Simulation summary

Q: What does ωB97X-D3(BJ) give for gaseous VI3 (name: vanadium triiodide)?
A: The harm. freq. (mode 1/6, ascending) is 38 cm^-1, the harm. freq. (mode 2/6, ascending) is 44 cm^-1, the harm. freq. (mode 3/6, ascending) is 59 cm^-1, the harm. freq. (mode 4/6, ascending) is 160 cm^-1, the harm. freq. (mode 5/6, ascending) is 319 cm^-1 and the harm. freq. (mode 6/6, ascending) is 354 cm^-1.

Task: estimate the ωB97M-V//ωB97X-D3(BJ) result for the breakup of free Fe(CO)3(OH2)⁺ into the H2O⁺ fragment ion and its neutral partner Fe(CO)3 (remark: not checked against measurements; a ground state's spin is unsure).
Answer: 0 K dissociation energy 7.15 eV

Task: estimate the HSE06 ΔSCF on r²SCAN+rVV10 geometries result for a C atom (in C4F4; bonded to 2 C, and to Zr of the surface) of reacted hexafluorobutadiene (split into C4F4 (on O and Zr) and 2 × F (on Zr)) on bare (-111) surface of monoclinic ZrO2 (adsorbate coverage of 0.75 per nm²) (remark: not checked against measurements; other products may be lower; less sure, as electrons probably drifted into a level that the hole pulls down).
Answer: core-level C 1s binding-energy shift (relative to C bonded to 2 C and F in gaseous C4F6) -4.92 eV

Task: estimate the r²SCAN+rVV10 result for wurtzite AlN co-doped with Mg (25% of cation sites) and W (8.33% of cation sites) (fully relaxed, single Al32Mg12W4N48 SQS).
Answer: (Z*_11 + Z*_22)/2 of N, mean, with axis 3 along c -2.50 e and average Born effective charge of N along the c axis -2.70 e

Q: What does r2SCAN meta-GGA give for Cl on O's site next to interstitial H in alpha-Al2O3 (R-3c) (charge 0, C1 symmetry, atom: the defect's H, with 2 Al as neighbours)?
A: The single-atom spring constant k_max along the stiffest direction with all other atoms clamped is 23.5 eV/Å², the intermediate principal value of the onsite force-constant tensor Φ_ii (all other atoms clamped) is 6.21 eV/Å², the lowest eigenvalue of the single-atom Hessian (all other atoms frozen) is 6.10 eV/Å² and the harmonic ZPE(H) − ZPE(D) is 91 meV.

Q: What does optB88-vdW//rev-vdW-DF2 give for HI on the mixed aluminum/cobalt-terminated CoAl (110) surface (remark: the same calculation in rev-vdW-DF2 missed its lab check)?
A: The energy of adsorption (negative = exothermic) is -0.63 eV.

Task: estimate the r2SCAN meta-GGA result for the ruthenium vacancy at the silicon-terminated (111) face of RuSi in the CsCl structure (bulk-terminated, minimum-surface-energy termination) (remark: not checked against measurements; this ideal face wouldn't be stable in equilibrium).
Answer: effective formation energy at 300 °C relative to the stoichiometric bulk crystal 0.49 eV

Task: estimate the HSE06//r²SCAN+rVV10 result for AlN(10-10), with one NH2 on each top Al and one H on each top N, after adsorbing 6.5 HF per nm² (0.93 nm² surface cell).
Answer: shift of the vacuum level from the unmodified surface, relative to the potential deep in the slab 0.02 eV

Task: estimate the r²SCAN ΔSCF result for an In atom (neighbours O at 2.16, 2.17, 2.19 and 2.28 Å; H at 1.76 Å; nearest metal Zn at 3.07 Å; 1.76 Å from the defect) at interstitial H (charge -1; as H on metal; nearest metals In at 1.8 Å, Zn at 2.1 Å, In at 2.8 Å, Ga at 3.1 Å and Zn at 3.3 Å) in amorphous InGaZnO4 (cooled at 270 K/ps) (remark: not checked against measurements; a learned potential made the glass; usually not the lowest form at this charge; includes a lasting rearrangement of the glass; without the cell's charged background, about 0.2 eV higher per unit of positive charge).
Answer: XPS chemical shift ΔE_b of the In 3d level relative to its mean in the defect-free film 0.03 eV

Q: What does rev-vdW-DF2 give for SiO_ads → O_ads + Si_ads on the (111) surface of iridium (remark: this method missed its lab check)?
A: The activation energy from the adsorbed reactant is 1.31 eV and the E_TS − E(gas-phase reactant) is -1.64 eV.

Task: estimate the r²SCAN + Landauer transport result for the asymmetric 80° (-8 5 3 1)/(1 3 -4 -11) grain boundary in hcp Ru (remark: this method missed its lab check).
Answer: specific resistance (resistance × area) 0.628 fΩ m², R̄ (incident from (-8 5 3 1) grain) 46.0 %, R̄ (incident from (1 3 -4 -11) grain) 54.7 % and G/A (Landauer) 0.8011 ×10¹⁵ S/m²

Task: estimate the RPBE ΔSCF on r²SCAN+rVV10 geometries result for a C atom (bonded to H and 2 C, and to 3 Mo of the surface) of intact adsorbed Pt(MeCp)Me3 on bare Mo(110) slab (adsorbate coverage of 0.89 per nm²) (remark: its lab check passed, but had no case like this; partly dissociated, with a bond stretched by over 18%).
Answer: C 1s binding energy (referenced to the Fermi level, calibrated to one measured line) 284.41 eV

Task: estimate the ωB97M-V/SMD//B3LYP-D4 result for the aqueous cleavage of the Ge-O bond of Ge(OH)3-OH by H2O2 (keeping its O-O bond) (3 added explicit waters, c(etchant) = 1 mol/L, along the associative path) (remark: this method missed its lab check).
Answer: E_elec(RC) rel. to isolated reactants -44.7 kJ mol⁻¹, ΔE_elec of TS1 (Ge–O formation, 2 H transfers) vs. separated reactants 12.3 kJ mol⁻¹, electronic energy change from the separated reactants to the first intermediate (adduct) -12.3 kJ mol⁻¹, electronic energy of TS2 (H transfer) relative to the separated reactants -12.8 kJ mol⁻¹, INT2 (adduct) electronic energy relative to infinitely separated reactants -27.1 kJ mol⁻¹ and electronic energy of TS3 (Ge-O bond cleavage) relative to the separated reactants -15.4 kJ mol⁻¹

Task: estimate the PBE0-D3(BJ)//ωB97X-D3(BJ) result for RuOCl → RuO + Cl (gas phase) (remark: not checked against measurements; a ground state's spin is unsure).
Answer: BDE(0 K) 3.61 eV

Q: What does HSE06 hybrid DFT give for an In vacancy (VIn) in cubic InP (F-43m) (charge 0, spin 1/2, about Cs symmetry, nucleus: In with 4 P at 2.55 to 2.56 Å, 4.33 Å from the atom with the most spin) (remark: a lower, rearranged state exists; the state is in doubt)?
A: The spin density integrated over the atom's Voronoi cell is 0.017 electrons, the local s-channel spin population (PAW-sphere projection) is 0.006 electrons, the integrated p spin density inside the atomic PAW sphere is 0.008 electrons and the atomic d spin population ρ_d (PAW sphere) is 0.003 electrons.

Task: estimate the ωB97X-D3(BJ) result for gaseous BMe(OiPr) (name: isopropoxo(methyl)boron).
Answer: zero-point energy E_ZP 3.769 eV